Simulation summary

Q: What does DFT (r2SCAN) give for a Si antisite on the Hf site adjacent to H at an interstitial site in hafnon (HfSiO4) (defect charge of +1)?
A: The net atomic charge from Bader analysis for one O atom 3.4 Å from the center of the defect is -1.49 e, the net atomic charge from Bader analysis for one Si atom 3.8 Å from the center of the defect is 3.19 e and the net atomic charge from Bader analysis for one O atom 3.9 Å from the center of the defect is -1.48 e.

Task: estimate the ωB97X-D3(BJ) result for the transition state of the gas-phase oxidative addition RhH(CO)3 + SiHCl3 → RhH2(SiCl3)(CO)3 (singlet path).
Answer: interatomic distance R(Si-H) of the cleaving bond 1.50 angstrom, MBO of the breaking Si–H bond 0.78, Rh-Si distance (forming bond) 3.03 angstrom, Mayer's bond order for the nascent rhodium-silicon bond 0.16, Rh-H distance (forming bond) 1.89 angstrom and Mayer's bond order for the nascent rhodium-hydrogen bond 0.19

Task: estimate the ωB97X-D3(BJ) result for gaseous Co(CO)2(NO)(thf) (name: dicarbonyl(nitrosyl)(tetrahydrofuran)cobalt).
Answer: zero-point vibrational energy (ZPVE) 3.885 eV

Task: estimate the r2SCAN ΔSCF result for an In atom (with a share of the trapped electrons; neighbours O at 2.11, 2.17, 2.20, 2.27 and 2.34 Å; nearest metal In at 2.87 Å; 2.09 Å from the defect) at an O vacancy (charge 0; the missing O was bonded to 3 In; nearest metals In at 1.7 Å, In at 2.1 Å, In at 3.4 Å, In at 3.6 Å and In at 3.8 Å) in amorphous In-Zn oxide (In:Zn = 2:1) (remark: not checked against measurements; a learned potential made the glass; it may ionize in a larger cell).
Answer: EB(In 3d) − ⟨EB(In 3d, defect-free film)⟩ -0.61 eV

Task: estimate the G0W0@ωB97X-D3(BJ)//ωB97X-D3(BJ) result for gaseous Ta(NtBu)(NEtMe) (name: (tert-butylimido)(ethylmethylamido)tantalum) (remark: not checked against measurements).
Answer: ionisation energy of occupied level 1, counted from the highest, degenerate levels grouped 6.1 eV, ionisation energy of occupied level 2, counted from the highest, degenerate levels grouped 9.1 eV, ionisation energy of occupied level 3, counted from the highest, degenerate levels grouped 9.3 eV, ionisation energy of occupied level 4, counted from the highest, degenerate levels grouped 11.8 eV, ionisation energy of occupied level 5, counted from the highest, degenerate levels grouped 12.0 eV and ionisation energy of occupied level 6, counted from the highest, degenerate levels grouped 12.2 eV

Task: estimate the rev-vdW-DF2//r2SCAN+rVV10 result for the reaction N2H4 → NH2* + NH2* (dissociative adsorption) on Pt(111) surface, no adsorbates or surface termination groups (in-plane supercell area 1.07 nm²) (remark: not checked against measurements; a structure isn't fully relaxed; its electronic state is in doubt).
Answer: reaction energy relative to the separated reactants -1.05 eV

Q: What does rev-vdW-DF2 give for the decomposition of chemisorbed or physisorbed CH3CHCHC to surface-bound CH2CHCHC and H on Al/Ru-terminated RuAl(110) (remark: this method missed its lab check)?
A: The forward activation barrier from the adsorbed reactant is 0.54 eV.

Task: estimate the hybrid DFT (HSE06) result for Sc substituting for Ga adjacent to Be at an interstitial site in wurtzite GaN (ground-state configuration in each charge state) (remark: not checked against measurements).
Answer: P_min (q = +2, EF at VBM), lowest principal value of the elastic dipole tensor Pij (P > 0 for expansion) 13.1 eV, median eigenvalue of Pij for q = +2 and EF = Ev (positive = lattice expansion) 15.0 eV and largest principal elastic dipole component, q = +2, Fermi level referenced to and set at the VBM (positive sign for lattice dilation) 18.0 eV

Task: estimate the ωB97M-V/SMD//B3LYP-D4 result for the H2F3⁻-induced splitting of the Si–N bond of the water-solvated silicon nitride cluster Si(NH2)(OH)2-NH2 (1 M etchant, 3 more waters treated explicitly, associative channel) (remark: this method missed its lab check; ωB97M-V's Si-N barriers are far below those from measured etch rates).
Answer: gas-phase electronic contribution to the activation free energy at 25 °C -22.4 kJ/mol, continuum solvation term of the activation Gibbs energy ΔG‡ at 25 °C 47.7 kJ/mol, zero-point energy contribution to the Gibbs free energy of activation at 25 °C 0.6 kJ/mol, thermal correction to ΔH‡ at 25 °C (ZPE not included) -4.1 kJ/mol and entropic contribution (−TΔS‡) to the Gibbs free energy of activation at 25 °C 11.1 kJ/mol

Q: What does DFT (PBEsol) give for wurtzite AlN co-doped with Mg (8.33% of cation sites) and Zr (8.33% of cation sites) ((0001) film, +2% biaxial strain, Al40Mg4Zr4N48 SQS cell, homogeneous polarization switching via the h-BN-like structure) (remark: the same calculation in r2SCAN+rVV10 missed its lab check; real films switch at far lower fields)?
A: The intrinsic coercive field from the maximum slope of the switching path, forward is 17.7 MV/cm and the theoretical intrinsic coercivity from the steepest slope of the polarization-reversal path, backward is 17.5 MV/cm.

Task: estimate the r2SCAN+rVV10 result for GaInSe2Te in a single α-In2Se3-type layer with bottom-up stacking Se, Ga, Te, In, Se (reversed form, fourfold metal above, in the cell of the polar form with fourfold metal below) (remark: not checked against measurements; the gap closes away from the polar form, so it's sensitive to the k-mesh).
Answer: ΔE relative to the polar phase 289.40 meV per 5-atom cell

Task: estimate the r2SCAN with a full core hole result for an O atom (neighbours Ga at 1.80 Å (which has 4 O), Ga at 1.86 Å (4 O), In at 2.22 Å (5 O)) in amorphous In-Ga oxide (In:Ga = 1:2) (defect-free, quenched sample 8, 1 eV broadening, energy scale calibrated to ZnO's measured peak) (remark: not checked against measurements; a learned potential made the glass).
Answer: O K-edge absorption cross section at the 1st of 2 peaks 0.90 Mb and maximum cross-section σ_max of O K-edge absorption peak 2 of 2 1.02 Mb

Q: What does DD-PBE0 on HSE06 geometries give for Mg substituting for Al adjacent to Sc substituting for Al in wurtzite AlN (charge 0, spin 1/2, about Cs symmetry, nucleus: Sc with 4 N at 2.04 to 2.05 Å, part of the defect, 4.98 Å from the atom with the most spin) (remark: not checked against measurements)?
A: The CQ(⁴⁵Sc) is -9.43 MHz.

Task: estimate the binary-encounter-Bethe (BEB) theory on G0W0 levels//ωB97X-D3(BJ) result for gaseous SiFClBr (name: bromochlorofluorosilyl radical) (remark: not checked against measurements).
Answer: electron energy at the ionization cross section maximum 72 eV

Task: estimate the PBEsol on r2SCAN+rVV10 geometries result for a free-standing (001) film of 6 cation layers cut from antipolar orthorhombic (Pbca) ZrO2 (indexed on a 10.1 × 5.3 × 5.1 Å cell, with 2 HF taken up on each face per 53 Å² cell) (remark: not checked against measurements; the bare film is only metastable).
Answer: [E(slab + n HF) − E(bare slab) − n E(HF)]/n -2.552 eV

Task: estimate the hybrid DFT (HSE06) result for Mn substituting for Al in Al7BN8 (Cm) (alloy with ordered site occupancy, 4b crystallographic site with 4 adjacent nitrogen atoms, 1.90 Å away on average) (remark: this method missed its lab check).
Answer: max. stable charge state q 2 e

Q: What does ωB97X-D3(BJ) give for the gas-phase protolysis SiF3OH + H2O → SiF2(OH)2 + HF?
A: The interatomic distance R(Si-O) of the newly created bond in the first product is 1.61 angstrom, the Mayer bond order between the newly bonded Si and O atoms in the first product is 1.31, the net atomic charge of Si in the first product by Hirshfeld partitioning is 0.62 e, the d(H–F) of the new bond in the second product is 0.93 angstrom and the Mayer bond order of the new H-F bond in the second product is 0.97.

Q: What does r2SCAN+rVV10 give for a 4-atom cobalt nucleus on the clean IrO2(110) surface (most stable configuration found, no reaction with the surface) (remark: this method missed its lab check; the thin slab distorts; the reference is hcp Co, though this method puts fcc lower)?
A: The E/atom above the bulk metal is 0.40 eV.

Task: estimate the PBEsol on r2SCAN geometries result for Fe hopping between interstitial positions in ZrC (Fm-3m).
Answer: magnetic moment of Fe at the transition state 0.5 μB

Task: estimate the DFT (r2SCAN) result for Zn2SnO4 (P4122) with 6.25% of the O sites occupied by Cl (3.1×10²¹ cm⁻³) (periodic array of neutral dopants, site beside 3 Zn and 1 Sn, at the undoped r2SCAN lattice, no spin-orbit coupling) (remark: not checked against measurements).
Answer: VBM shift upon doping, with host-core alignment -0.092 eV, spectral weight retained by the valence band edge 85 %, VBM weight on Cl 1.4 %, EC(doped) − EC(undoped) with the host cores aligned -0.045 eV, Bloch character retained by the conduction band edge 95 % and fraction of the conduction band edge state on chlorine 2.7 %

Q: What does DFT (r2SCAN) give for (10-10) cleavage with B occupying interstitial sites on the fracture plane in TaN (P-6m2) (WC-type structure, 2.95 B per nm² or 1 per 4 primitive cells of the plane, neutral cell, cut between atomic planes 1.70 Å apart, with N outermost on one side and Ta on the other, with B on the relaxed surface after cleaving) (remark: r2SCAN probably overstates the clean faces' magnetism; the clean faces are a reconstruction, which may need heat to form)?
A: The work function φ (of the face with B, on the side cut with Ta outermost) is 4.04 eV.

Task: estimate the PBE0-D3(BJ)/SMD//B3LYP-D4 result for cleavage of the Y–O bond of Y(OH)2(H2O)–OSi(OH)3, a molecular model of yttrium silicate, by H2O2 in aqueous solution with retention of the O–O linkage (3 additional explicit waters, etchant concentration 1 mol/L, via initial coordination of the entering group to the metal) (remark: this method missed its lab check; the metal has fewer neighbors than in many solids, so may react far more easily than its film; the metal may hold too few waters; ωB97M-V's barriers on metals are below measured ones; forms with a further bridge, which can be much lower, were left out).
Answer: free energy of activation ΔG_act (25 °C, max. rise from reactants or any prior minimum) 35.0 kJ/mol and log10(k_Eyring/s⁻¹) per bond at 25 °C with 1 mol/L etchant 6.7

Task: estimate the RPBE on r2SCAN geometries result for Ti-site Li in amorphous TiB2 (unweighted average over sites) (remark: not checked against measurements; a learned potential made the glass).
Answer: substitutional formation energy referenced to bulk Li and bulk Ti 1.81 eV

Q: What does optB88-vdW//rev-vdW-DF2 give for the reaction SiH2I2* → SiH2I* + I* on Si-terminated TaSi2(10-12) precovered with 11.8 Si per nm² (1.53 nm² cell) (remark: not checked against measurements)?
A: The reaction energy E_rxn, non-interacting separate adsorbates is -1.16 eV.